Calculated properties

Q: What does r²SCAN on r²SCAN+rVV10 geometries give for an F atom (in C5H2F5O2; bonded to C, and to Ti of the surface) of reacted hexafluoroacetylacetone (enol) (split into C5H2F5O2 (on Ti) and F (on Ti)) on bare TiN(100) (coverage 0.86 per nm²) (remark: other products may be lower)?
A: The ground-state q_Bader(F) is -0.68 e, the Bader charge on F in the core-hole state, including the charge of the hole is 0.01 e and the Bader electron gain ΔN of the adsorbate in response to core ionization (overestimates the transferred charge) is 0.57.

Q: What does optB88-vdW//r²SCAN+rVV10 give for tricarbonyl(trimethylenemethane)ruthenium adsorbed on a full inhibitor layer of (dimethylamino)trimethylsilane (bound by SiMe3(NMe2) → SiC5H14N* + ½ H2; 1.8 per nm²), less one molecule per cell, on bare Pt(111) surface (in-plane cell area 1.67 nm²) (remark: not checked against measurements)?
A: The ΔE_ads for the molecularly adsorbed state (negative = stable) is -3.52 eV.

Q: What does PBE0-D3(BJ) give for the gas-phase reaction Ta(NtBu)(NH2)3 → Ta(NtBu)(NH2)2 + NH2 (remark: not checked against measurements)?
A: The BDE at 298 K is 417.9 kJ/mol and the entropy of reaction at 298 K and 1 bar is 175 J/(mol K).

Q: What does scalar-relativistic Hartree-Fock give for an isolated system of one neutral beryllium atom and one neutral antimony atom (lowest state found, E(AB) − E(A) − E(B)) (remark: not checked against measurements)?
A: The potential energy of interaction with the atoms 0.4 Å apart is 836.5 eV, the potential energy of interaction with the atoms 0.45 Å apart is 623.2 eV, the potential energy of interaction with the atoms 0.5 Å apart is 476.4 eV, the potential energy of interaction with the atoms 0.6 Å apart is 284.4 eV, the potential energy of interaction with the atoms 0.7 Å apart is 171.9 eV and the potential energy of interaction with the atoms 0.8 Å apart is 107.0 eV.

Q: What does transition-state theory on ωB97M-V//r²SCAN+rVV10 give for the reaction [C4H7O2]* + Ru(EtCp)2 → EtCp* + [C4H7O2]Ru(EtCp) (Ru(EtCp)2 = bis(ethylcyclopentadienyl)ruthenium) at a full inhibitor layer of butanoic acid (bound by nPrCOOH + OH* → C4H7O2* + H2O; 0.7 per nm²) on methylated amorphous SiO2 with 2.8 Si-CH3/nm² and 1.4 OH/nm² (model of SiOCH) (supercell area 1.45 nm², p_gas = 10 Pa) (remark: not checked against measurements; a higher saddle may lie on the way; from a constrained structure, not a true saddle; one patch of a glass that a learned potential made; the slab may have a lower form; with estimated vibrations)?
A: The log10(r_net / s⁻¹) per site at 150 °C, competing reactions neglected is -31.8, the log10(r_net / s⁻¹) per site at 250 °C, competing reactions neglected is -25.2 and the log10(r_net / s⁻¹) per site at 350 °C, competing reactions neglected is -21.1.

Task: estimate the r²SCAN+rVV10 result for the reaction SnH4(g) → SnH3* + H* (dissociative adsorption) at the two atoms of one dimer (bare Ge and bare Ge) on clean Si(001)-(2×1) surface (in-plane supercell area 2.36 nm²).
Answer: difference in zero-point energy between the transition state and the adsorbed state -0.01 eV, zero-point energy correction to the transition-state energy relative to the separated reactants 0.02 eV, change in zero-point energy on adsorption, before reaction 0.04 eV and zero-point energy correction to the reaction energy from the separated reactants to the product 0.06 eV

Q: What does r²SCAN on HSE06 geometries give for a C_i center in 2H-AlN (charge +3, spin 1/2, about C3v symmetry, nucleus: N with 4 Al at 1.85 to 1.92 Å, 4.54 Å from the atom with the most spin, mean of 3 alike) (remark: this charge is never the stable one; a lower, rearranged state exists)?
A: The ¹⁴N NQCC is 0.42 MHz and the ∫(ρ↑ − ρ↓) dV over the atom's Voronoi cell is 0.009 electrons.

Q: What does r2SCAN meta-GGA give for an O atom (of a hydroxyl; neighbours Ga at 1.95 Å (which has 5 O), In at 2.29 Å (5 O); H at 0.972 Å; 0.97 Å from the defect) at interstitial H (charge -1; as a hydroxyl; nearest metals Ga at 2.4 Å, In at 2.5 Å, In at 2.8 Å, Ga at 2.9 Å and Ga at 3.0 Å) in amorphous indium gallium oxide with an atomic In:Ga ratio of 1:2 (remark: such values missed their lab check; a learned potential made the glass; it may ionize in a larger cell; metals trap two of the electrons, and in HSE06 such forms are almost never as stable as charge +1)?
A: The ¹⁷O NMR quadrupolar coupling parameter C_Q is -5.67 MHz and the η_Q is 0.46.